Crystal	Space group	Theory	Remark	Net moment [μB/atom]
tetragonal Pt6NiFe	P4/mmm	DFT-r2SCAN	-	0.77
cubic IrMgSb	F-43m	DFT-r2SCAN	-	0.00
Dy2Au3Ga5	Cmc21	DFT-r2SCAN	4f moments left out	0.00
D022 Ga3Hf	I4/mmm	DFT-r2SCAN	-	0.00
cubic antiperovskite AlLa3N	-	r2SCAN+rVV10	-	0.00
Pu2Pd2In	P4/mbm	DFT-r2SCAN	-	0.00
Ca2AuSn	P4/mmm	DFT-r2SCAN	-	0.00
cubic Cu23Lu6	Fm-3m	DFT-r2SCAN	-	0.00
defect chalcopyrite Ga2CdSe4	-	HSEsol	-	0.00
tetragonal Na2KBN2	I4/mmm	DFT-r2SCAN	-	0.00
Sc2Cu17	R-3m	DFT-r2SCAN	-	0.00
hexagonal TaYB4	P6/mmm	DFT-r2SCAN	-	0.00
Zr6Co7Al16	Fm-3m	DFT-r2SCAN	-	0.25
monoclinic HfSi29N40	Pm	DFT-r2SCAN	-	0.00
monoclinic AlNiCdO4	C2/c	DFT-r2SCAN	the magnetic order is undecided	0.00
Bi2(SO4)3	C2/c	r2SCAN+rVV10	-	0.00
orthorhombic AlMg2Sc	Pmmm	DFT-r2SCAN	-	0.00
monoclinic Ta5HfC6	C2/m	DFT-PBEsol	-	0.00
tetragonal AuAg2Sr	I4/mmm	DFT-PBEsol	-	0.00
triclinic Cu2VO7As	P-1	r2SCAN+U+rVV10	-	0.00
orthorhombic ZnK2Cl4	Pnma	r2SCAN+rVV10	-	0.00
triclinic Ti5Sr5O13	P-1	DFT-r2SCAN	-	0.17
tetragonal BiLa2N	P4/nmm	r2SCAN+rVV10	-	0.00
hexagonal KGeSb	P63mc	DFT-r2SCAN	-	0.00